crystal & space group & system & method & remark & result \\
\hline
SiI3OCH(CH2N(CH3)2)(CH3) adsorbed on Ni/Si-terminated NiSi(111) & - & - & RPBE//rev-vdW-DF2 & the same calculation in rev-vdW-DF2 missed its lab check & E$_{ad}$ (negative = bound) 0.08 eV; formation energy (against CH4(g), NH3(g), H2O(g), SiH4(g), HI(g) and H2(g)) 3.51 eV \\
TiSi & Pnma & interstitial N, under 1 bar of N2, if no compound forms & r2SCAN meta-GGA & not checked against measurements & common logarithm of the equilibrium N-to-host atom ratio in solid solution at 100 °C -11.7; common logarithm of the equilibrium N-to-host atom ratio in solid solution at 400 °C -8.4; common logarithm of the equilibrium N-to-host atom ratio in solid solution at 800 °C -6.8 \\
PH$_3$* dissociation to PH$_2$* + H* on the CoAl(110) surface exposing both Al and Co & - & - & harmonic transition-state theory on RPBE//rev-vdW-DF2 & the saddle is mainly another motion than the bond's breaking & log10(k$_f$/s⁻¹) at 200 °C 10.8; log10(k$_f$/s⁻¹) at 300 °C 11.0; log10(k$_f$/s⁻¹) at 400 °C 11.1; log10(k$_{rev}$/s⁻¹) at 300 °C, per site at unit coverages 2.7; log10 of the reactive sticking coefficient at 300 °C 0.0 \\
pair of neutral Ge and Ir atoms in vacuum & - & lowest electronic state found, head-on collision, vs. center-of-mass energy & scalar-relativistic ωB97M-V & not checked against measurements; lacks spin-orbit coupling, which matters here & distance of closest approach at 1 eV 1.731 Å; distance of closest approach at 3 eV 1.676 Å; distance of closest approach at 10 eV 1.551 Å; distance of closest approach at 30 eV 1.372 Å; distance of closest approach at 100 eV 1.133 Å; distance of closest approach at 300 eV 0.901 Å \\
diamond cubic Si & Fd-3m & Ru on Si's site, charge 0, atom: Si with 1 Ru at 2.32 Å and 3 Si at 2.37 Å, 2.3 Å from the defect & HSE06 ΔSCF on r2SCAN geometries & such values missed their lab check; one k-point can split like atoms by about 0.3 eV; the frozen core may make Si's shifts 10 to 20% too large & Si 2p core-level binding energy shift from the defect-free crystal -0.20 eV \\
dehydrated amorphous SiO$_2$ with strained, exposed Si sites and 1.4 free OH/nm² & - & C atom (bonded to 2 H and 2 C) of intact adsorbed Si(nPr)(OMe)3, adsorbate coverage of 0.69 per nm² & r2SCAN on r2SCAN+rVV10 geometries & one small patch, and a learned potential made the glass; the surface is metastable, as it has a lower form & ground-state QTAIM charge of C 0.07 e; Bader charge on core-ionised C, counting the hole's positive charge -1.03 e; Bader electrons gained by the adsorbate upon core-hole creation (overestimates the charge transfer) 0.07 \\
Ru(0001) with 25% of its top-layer atoms replaced by Bi & - & - & RPBE & the clean slab's structure differs between functionals; the added element's arrangement is assumed & work function Φ 3.93 eV \\
monoclinic (P21/c) Hf0.5Zr0.5O2 with Mg on 3.12% of the cation sites and compensating vacancies on 1.56% of the O sites & - & stress-free, one quasi-random Zr16Hf15MgO63 cell & r2SCAN meta-GGA & not checked against measurements & shortest pseudocubic lattice parameter 5.139 Å; intermediate pseudocubic lattice parameter 5.194 Å; length of the longest pseudocubic cell edge 5.311 Å \\
bare W(110) & - & reaction HfCp(NMe2)3 → C11H22HfN3* + H* (by C-H scission; HfCp(NMe2)3 = (cyclopentadienyl)tris(dimethylamido)hafnium) at a full inhibitor layer of trimethoxy(propyl)silane (bound by Si(nPr)(OMe)3 → SiC5H13O2* + CH2O* + ½ H2; 2.0 per nm²), 1.48 nm² cell & r2SCAN+rVV10 & not checked against measurements; the inhibitors move aside, over an unknown barrier & E$_{TS}$ relative to the separated reactants 0.76 eV; barrier height measured from the adsorbed state 1.68 eV; change in transition-state energy on inhibition, inhibited minus uninhibited, most favourable site on each surface 3.98 eV \\
InGaZnO$_4$ quenched into the amorphous state at 3 K ps⁻¹ & - & O atom (neighbours Ga at 1.88 Å (which has 4 O), Ga at 1.90 Å (5 O), In at 2.10 Å (5 O)), melt-quench model no. 5, without defects & r2SCAN meta-GGA & not checked against measurements; a learned potential made the glass & initial-state contribution to the O 1s binding energy shift from the average over O atoms in the defect-free film 0.14 eV \\
the gas-phase dissociative ionization e⁻ + C2H5 → CH3⁺ + CH2 + 2 e⁻ & - & parent molecule: ethyl radical & ωB97M-V//ωB97X-D3(BJ) & not checked against measurements & reaction threshold energy from thermochemistry at 0 K 14.01 eV \\
monoclinic HfO$_2$ & - & interstitial Fe, charge 0, spin 1, about C1 symmetry, nucleus: Hf with 7 O at 2.09 to 2.25 Å and 1 Fe at 2.62 Å, 2.62 Å from the atom with the most spin & HSE06 hybrid DFT & - & N↑ − N↓ in the atom's Voronoi cell -0.079 electrons; s-projected spin magnetization within the atom's PAW sphere -0.001 electrons; integrated p spin density inside the atomic PAW sphere -0.002 electrons; integrated d spin density inside the atomic PAW sphere -0.069 electrons \\
1L-GeS in the SnS-type phase & - & at +1% biaxial strain, in a form with the polar displacement turned along the zigzag axis, on the polar form's lattice & DFT (PBEsol) & not checked against measurements & total energy minus that of the polar form 108.60 meV per 4-atom cell \\
Ti & P63/mmc & Si on Ti's site at the I2 stacking fault on (0001) & PBEsol on r2SCAN geometries & not checked against measurements & E$_{seg}$ at the site nearest the fault plane, negative for binding -0.291 eV \\
the gas-phase dissociative ionization e⁻ + BH2Ph → BHPh + H⁺ + 2 e⁻ & - & - & CCSD(T)//ωB97X-D3(BJ) & not checked against measurements & reaction threshold energy from thermochemistry at 0 K 18.10 eV \\
gas-phase dissociative ionization e⁻ + BMe2Cl → BMeCl + CH3⁺ + 2 e⁻ & - & - & CCSD(T)//ωB97X-D3(BJ) & not checked against measurements & reaction threshold energy from thermochemistry at 0 K 14.25 eV \\
polar orthorhombic (Pca21) Hf$_{0.5}$Zr$_{0.5}$O$_2$ with Ti on 6.25% of the cation sites & - & ε$_{biax}$ = +1%, (111) film, one Hf$_{15}$Zr$_{15}$Ti$_2$O$_{64}$ SQS, monodomain, axes: 1 long, 3 along P (P = 0 in fluorite) & r2SCAN meta-GGA & not checked against measurements & piezoelectric tensor component e$_{33}$ -1.77 C/m2; piezoelectric tensor component e$_{31}$ -3.33 C/m2; piezoelectric tensor component e$_{32}$ -2.18 C/m2; piezoelectric tensor component e$_{15}$ -0.61 C/m2; piezoelectric tensor component e$_{24}$ 0.61 C/m2 \\
single Co atom on freestanding pristine monolayer WS$_2$ in the 1H phase & - & - & rev-vdW-DF2 on r2SCAN+rVV10 geometries & the same calculation in r2SCAN+rVV10 missed its lab check & depth of the deepest binding site below the free-atom energy (positive if bound) 2.50 eV; transition-state energy relative to the isolated atom, for passage through the sheet 0.46 eV \\
reaction TiCpCl3* + Al(CH3)3* → Al(CH3)3Cl* + TiCpCl2* on Al-terminated Al3Ti(110) & - & - & RPBE//rev-vdW-DF2 & this method puts whole depositions too far uphill & energy change of the surface reaction, each species adsorbed on its own -0.39 eV \\
TiZrPb$_2$O$_6$ & R3m, #160 & S-for-O substitution, Wyckoff 9b, coordination shell 1 × Ti and 1 × Zr, mean distance 2.05 Å, reservoirs at μ = μ(pure element) & HSE06 hybrid DFT & an unsure finite-size correction; not checked against measurements & E$_f$(q = +6, E$_F$ = E$_{VBM}$) -4.40 eV \\
ordered GeSe$_{0.75}$S$_{0.25}$ & P$\bar{1}$, #2 & C-for-S substitution, ordered alloy, elemental reference states for all atomic chemical potentials & r2SCAN+rVV10 with HSE06 band edges & not checked against measurements & formation energy for E$_F$ in the middle of the band gap 3.22 eV; favoured charge state with the Fermi energy at the middle of the band gap -2 e \\
gaseous PbCl & - & name: lead monochloride & ωB97M-V//ωB97X-D3(BJ) & - & E(cation, optimized) − E(cation, neutral geometry) -0.08 eV; anion relaxation energy (E$_{relaxed}$ − E$_{neutral}$ geometry) -0.13 eV \\
AlCu & C2/m, #12 & (310) facet, outer planes as cut: Al/Cu/Cu/Al2 at depths of 0.0/0.2/0.5/0.9 Å, axes: 12.1 × 4.1 × 6.9 Å & RPBE//rev-vdW-DF2 & not checked against measurements & work function Φ 4.12 eV \\
Ruddlesden-Popper phase Sr$_3$Hf$_2$O$_7$ & - & stress-free crystal, space group 36 (Cmc21), undistorted RP cell directions, a no longer than b & r2SCAN+rVV10 & not checked against measurements & average M–X–M angle between connected octahedra 159.6 deg; max(abs(α − 90°), abs(β − 90°), abs(γ − 90°)) 0.2 deg \\
rhombohedral Bi$_2$Te$_3$ & R$\bar{3}$m, #166 & interstitial Cu & HSE06 + a hydrogenic model with r2SCAN's band mass & a lower state may be missing; spin-orbit coupling matters here, and is left out; less sure for a partly filled d or f shell; this method missed its lab check & transition level ε(+/0) measured from the VBM 0.83 eV; donor ionization energy (+/0) 0.00 eV \\
freestanding (100)-oriented antipolar Pbca ZrO$_2$ thin film with a thickness of 4 cation layers & - & pristine surface, indexed using lattice parameters 10.1, 5.3 and 5.1 Å & HSE06 on r2SCAN+rVV10 geometries & not checked against measurements; the k-mesh can miss a band edge & electron affinity (EA) based on the bulk conduction band edge, averaged over the top and bottom surfaces 3.03 eV \\
pair of neutral Li and Si atoms in vacuum & - & Si → Li (at rest), vs. E$_{lab}$, classical scattering on the repulsive part of V(r), lowest state found & scalar-relativistic r2SCAN & not checked against measurements & nuclear contribution to the stopping cross section at 505 eV 218 eV Å²; nuclear contribution to the stopping cross section at 1514 eV 312 eV Å²; nuclear contribution to the stopping cross section at 5047 eV 351 eV Å²; nuclear contribution to the stopping cross section at 15140 eV 317 eV Å² \\
oxygen vacancy with incorporated selenium near the interface of amorphous SiO$_2$ on amorphous InGaZnO$_4$, model 2 & - & 0.5 angstroms inside the InGaZnO$_4$ (amorphous) from interface 1 & HSE06 hybrid DFT & one site in one model; a metastable level; the glass itself may hold the carrier; includes a wider rearrangement of the stack; this method missed its lab check & (+2/+1) charge transition level above the a-InGaZnO$_4$ VBM 2.15 eV \\
polar Pca2₁ phase of ZrO$_2$ with 12.5 cat.% Al and F on 6.25% of anion sites & - & zero external stress, one Zr$_{28}$Al$_4$O$_{60}$F$_4$ SQS supercell, one domain, index 1 for the long axis and 3 for the polar axis, pointing along P relative to fluorite & r2SCAN+rVV10 & not checked against measurements; the polar phase is strongly distorted; a more distorted form of the stress-free polar phase is lower & C44 69 GPa; C55 28 GPa; C66 72 GPa \\
Nd-doped, O-deficient tetragonal HfO$_2$ (P42/nmc) with Nd on 18.8% of cation sites and compensating vacancies on 4.69% of O sites & - & fully relaxed, single Hf$_{26}$Nd$_6$O$_{61}$ SQS & HSE06 hybrid DFT & the same calculation in r2SCAN+rVV10 missed its lab check; the tetragonal cell is distorted, and is tetragonal only on average; nearer to cubic than to tetragonal & ε$_r$^S (static, mean) 27.6; smallest principal component of the clamped static dielectric tensor 24.7; middle principal static relative permittivity at fixed strain 26.7; ε$_{max}$^S (static, largest principal value) 31.2 \\
pristine RuAl(110) & - & C atom (in C4H10AlO; bonded to 3 H and Al) of reacted AlMe2(OiPr) (split into C4H10AlO (on Al and Ru) and CH3 (on Ru)), adsorbate coverage of 1.00 per nm² & r2SCAN ΔSCF on r2SCAN+rVV10 geometries & not checked against measurements; other products may be lower; the hole is probably overscreened in this small cell & C 1s core-level shift (CLS) with respect to carbon bonded to 3 H and one Al in the free dimethylaluminium isopropoxide molecule, after adding the work function of the surface without the adsorbate -1.27 eV; final-state (screening) part of the C 1s shift (relative to C bonded to 3 H and Al in gaseous AlMe2(OiPr), after adding the adsorbate-free surface's work function) -1.87 eV \\
glassy AlN & - & one Ar atom, guest in the most stable position of one cell, its centre 2.49 Å from the nearest atom of the empty glass, nearest guest–host pair Ar–Al at 2.58 Å & rev-vdW-DF2 on r2SCAN+rVV10 geometries & not checked against measurements; a learned potential made the glass & incorporation energy relative to the isolated gas species (negative if bound) 1.70 eV \\